Calculated properties

When La₇Sn₃C₂ (Cmmm) is calculated with DFT (r2SCAN), the 450 nm reflectance is 46 %, the 550 nm reflectance is 47 %, the 633 nm reflectance is 49 % and the 650 nm reflectance is 49 %.
When Rh₂Ga₃ (I4/mmm) is calculated with DFT (r2SCAN), the 450 nm reflectance is 46 %, the 550 nm reflectance is 42 %, the 633 nm reflectance is 43 % and the 650 nm reflectance is 44 %.
When Sc2PtSi2 (P4/mbm) is calculated with DFT (r2SCAN), the 450 nm reflectance is 47 %, the 550 nm reflectance is 45 %, the 633 nm reflectance is 46 % and the 650 nm reflectance is 47 %.
When La₂Ni₄CuGe₃ (P4̄m2) is calculated with DFT (r2SCAN), the 450 nm reflectance is 40 %, the 550 nm reflectance is 50 %, the 633 nm reflectance is 57 % and the 650 nm reflectance is 56 %.
When HfTaGa₆ (P4/mmm) is calculated with DFT (r2SCAN), the 450 nm reflectance is 61 %, the 550 nm reflectance is 54 %, the 633 nm reflectance is 52 % and the 650 nm reflectance is 52 %.
When YPt₂Ge (Pnma) is calculated with DFT (r2SCAN), the 450 nm reflectance is 49 %, the 550 nm reflectance is 53 %, the 633 nm reflectance is 54 % and the 650 nm reflectance is 53 %.
When SrPd₄Sn₂ (P4₂/mnm) is calculated with DFT (r2SCAN), the 450 nm reflectance is 52 %, the 550 nm reflectance is 56 %, the 633 nm reflectance is 61 % and the 650 nm reflectance is 63 %.
When Sc₂PtAu (Amm2) is calculated with DFT (r2SCAN), the 450 nm reflectance is 42 %, the 550 nm reflectance is 49 %, the 633 nm reflectance is 53 % and the 650 nm reflectance is 54 %.